Calculated properties

According to PET-OMat-S (machine-learned potential), a (010)-oriented MoCrY$_2$CSi$_2$ surface (Cm) (slab thickness = 9.3 Å) has a surface energy of 1.94 J/m².

At the SCAN+rVV10 level, Au$_2$AgPt$_3$Mg$_6$Ba$_3$ (Fmm2) shows a volume per atom of 23.3 A^3/atom.

At the LDA+SOC level, Zr$_8$C$_5$N$_3$ (R$\bar{3}$m) shows a D(E) averaged from about 0.4 eV below to about 0.4 eV above E$_F$ of 0.248 states/eV per atom.

According to LDA, a neutral In vacancy (V$_{\mathrm{In}}$) (site 1 of 2) in In$_2$Cu$_4$TiSc (P4/mmm) (32-atom cell, chemical potentials of the pure elements) (remark: doubtful: it includes the strain energy of another functional's geometry) has an E$_{form}$ of 2.67 eV.

At the MVS level, a sheet of LiO$_2$Cl (P4$_2$/ncm) (N = 3 layers) shows a calculated E$_g$^dir of 3.319 eV.

At the HSEsol level, the (100) surface of Ba2Sr3Pd (Immm) (8.8 Å film) shows a D(E) averaged from about 0.2 eV below to about 0.2 eV above E$_F$ of 0.733 states/eV per atom.

At the HISS+SOC level, the (11-20) surface of LaYCu2O4 (P-3m1) (5.5 Å film) (remark: doubtful: it includes the strain energy of another functional's geometry) shows a surface energy of 0.97 J/m².

At the r2SCAN+D3(BJ) level, Sb substituting for S (site 2 of 7) in TaW3S7Se (Cm) (1 in 14) shows a length of lattice vector a of 25.60 Å, a lattice parameter b of 3.239 Å, a cell parameter along the c axis of 5.613 Å, a mean dopant–neighbour distance over the 3 closest atoms of 2.762 Å and an atomic volume change ΔΩ/Ω$_0$ of 1.963 %.

According to r2SCAN, Ta8PdPt (P-1) has a volumetric mass density of 16.70 g cm⁻³, a mean nearest-neighbour (NN) spacing of 2.818 Å, a length of lattice vector a of 5.333 Å, a lattice parameter b of 5.338 Å, a cell parameter along the c axis of 6.808 Å and a mean bond length at the Pt site for 14-fold coordination of 3.021 Å.

At the r2SCAN level, Mg2TaN3 (C2/m) shows a length of lattice vector a of 5.350 Å, a lattice parameter b of 9.251 Å, a cell parameter along the c axis of 5.351 Å, a volumetric mass density of 7.232 g cm⁻³, a mean nearest-neighbour (NN) spacing of 2.127 Å and a β angle of the conventional unit cell of 109.6 °.

At the HISS level, a neutral Sr vacancy (V$_{\mathrm{Sr}}$) (9-fold site) in PdSr$_3$Ba (I4mm) (25-atom supercell) shows a D(E) averaged from about 0.4 eV below to about 0.4 eV above E$_F$ of 0.704 states/eV per atom.

At the N12 level, Li on the Pb site (Li$_{\mathrm{Pb}}$) (site 4 of 7) in Pb$_7$S$_3$SeTe$_3$ (Cm) (sublattice concentration 1/21) (remark: doubtful: it includes the strain energy of another functional's geometry) shows a substitution energy E$_{sub}$ of -0.30 eV.

According to HSE06, a (10$\bar{1}$0)-oriented Al$_2$GaN$_3$ surface (P31m) (slab thickness = 4.7 Å) has a conduction band minimum below the vacuum level of 3.16 eV.

According to MACE-MPA-0 (machine-learned potential), a neutral O vacancy (V$_{\mathrm{O}}$) (site 1 of 2) in SnBaO$_3$ (P4/mmm) (in-plane strain: -3% biaxial, plane: (001), cell size: 30 atoms, μ$_i$ = μ$_i$(pure element)) has an E$_{form}$ of 3.62 eV.

According to MVS, Hg$_5$CdTe$_6$ (P31m) has a CBM effective mass of 0.10 m_0.

According to vdW-DF-C09, the (11-20) surface of HfNi2As2 (P-3m1) (3.9 Å film) has a D(E) averaged from about 0.2 eV below to about 0.2 eV above E$_F$ of 0.757 states/eV per atom.

At the PBEsol+DMFT level, Au$_3$V (P6$_3$/mmc) (remark: not the ground state) shows a calculated band gap of 0.00 eV.

According to r2SCAN, N substituting for O (site 4 of 4) in TiSi3O8 (P2/m) (12.5% N) has a total magnetization of the cell of 1 Bohr magnetons.

At the PBEsol level, Mo$_2$NbC$_3$ (P$\bar{6}$2c) shows a bulk modulus of 342 GPa.

At the r2SCAN level, a (100)-oriented TlThTe$_2$Br surface (P2$_1$/m) (slab thickness = 9.1 Å) shows a calculated band gap of 1.79 eV.

At the HSE06 level, YCu3Ga2 (P6/mmm) shows a D(E) averaged from about 0.4 eV below to about 0.4 eV above E$_F$ of 0.380 states/eV per atom.

According to r2SCAN, Nb$_{10}$Ta$_5$ScC$_8$ (P3m1) (middle dopant pair) has a D(E) averaged from about 0.4 eV below to about 0.4 eV above E$_F$ of 0.442 states/eV per atom.

According to HSE06, HMnOCl (Cmc2$_1$) has a calculated widest DOS gap near the Fermi level E$_F$ of 4.417 eV, a calculated energy separation between the highest filled and lowest empty states of 4.417 eV and a highest spin moment of any atom of 4.444 Bohr magnetons.

According to r2SCAN, alpha-SnO has a D(E) averaged from about 0.4 eV below to about 0.4 eV above E$_F$ of 0.039 states/eV per atom.